According to PBE0-D3(BJ)//ωB97X-D3(BJ), the gas-phase ligand exchange Ta((CH3)3CN)(N(CH3)2)3 + Al(CH3)3 → Ta((CH3)3CN)(N(CH3)2)2(CH3) + Al(N(CH3)2)(CH3)2 (remark: not checked against measurements; the saddle lies below the separated products) has an activation enthalpy at 298 K relative to the separated reactants on the singlet surface of -26.1 kJ mol⁻¹.

According to HSE06 on r2SCAN geometries, an O atom (neighbours In at 2.20 Å (which has 6 O), In at 2.25 Å (6 O), In at 2.34 Å (6 O), In at 2.44 Å (4 O); 3.35 Å from the defect) at an O vacancy holding one H (charge -1; as H on metal; the missing O was bonded to 4 In; nearest metals In at 2.2 Å, In at 2.3 Å, In at 2.5 Å, In at 2.6 Å and Ga at 3.5 Å) in amorphous 3:1:1 indium-gallium-zinc oxide (remark: such values missed their lab check; a learned potential made the glass; it may ionize in a larger cell; metals trap two of the electrons, and in HSE06 such forms are almost never as stable as charge +1; the sign means little, as η is near 1) has a C_Q(¹⁷O) of 2.76 MHz and an electric-field-gradient (EFG) asymmetry η of 0.82.

At the PBE0-D3(BJ)/SMD//B3LYP-D4 level, the aqueous oxidation of the Si-H bond of SiF3-H by H2O2 with HF (3 further explicit waters, etchant at 1 mol/L, its parts already together, multistep oxidation) (remark: this method missed its lab check; the change with temperature is unreliable) shows a log10 of the pseudo-first-order Eyring rate constant per bond in s⁻¹ at 80 °C and 1 mol/L preassociated etchant of 2.2.

According to DFT-HSE06, interstitial Pt in zinc-blende BP (space group F-43m) has a nearest-neighbour Pt–B distance, charge state +2 of 1.93 Å, a nearest-neighbour Pt–B distance, charge state +1 of 1.99 Å and a nearest-neighbour Pt–B distance, charge state 0 of 2.01 Å.